First-principles data

Task: estimate the DFT (r2SCAN) result for CoNi3Cu2Sn2 (Fmmm) (pressure: 6 GPa).
Answer: longest Ni bond length in the first coordination shell 2.666 angstrom and volumetric strain -3.162 %

Q: What does DFT (r2SCAN) give for NiPt2Au9 (C2/m) (-1.5% biaxial strain in the (001) plane)?
A: The longest Ni bond length in the first coordination shell is 2.821 angstrom and the out-of-plane strain normal to (001) is 2.035 %.

Task: estimate the DFT (r2SCAN) result for Sc3NiCu2 (Cmmm) (at 6 GPa).
Answer: longest Ni bond length in the first coordination shell 2.731 angstrom and volumetric strain -5.146 %

Task: estimate the DFT (r2SCAN) result for Mn2FeNi (Pmm2).
Answer: longest Ni bond length in the first coordination shell 2.503 angstrom

Task: estimate the DFT (r2SCAN) result for FeNi4 (Immm) (+3% biaxial strain in the (100) plane).
Answer: longest Ni bond length in the first coordination shell 2.602 angstrom and out-of-plane strain normal to (100) -1.661 %

Q: What does DFT (r2SCAN) give for Zr3NiO (Cmcm) (-1% isotropic strain within the (001) plane)?
A: The longest Ni bond length in the first coordination shell is 2.641 angstrom and the out-of-plane strain normal to (001) is 0.748 %.

Q: What does DFT (r2SCAN) give for CoNiAgIr (Pmm2) (uniaxial [010] strain of +1%)?
A: The longest Ni bond length in the first coordination shell is 3.031 angstrom and the mean lateral strain ε_lat is -0.339 %.

Q: What does DFT (r2SCAN) give for Pt2Mo-type VNi2 (Immm) (uniaxial [001] strain of +2%)?
A: The longest Ni bond length in the first coordination shell is 2.571 angstrom and the mean lateral strain ε_lat is -0.571 %.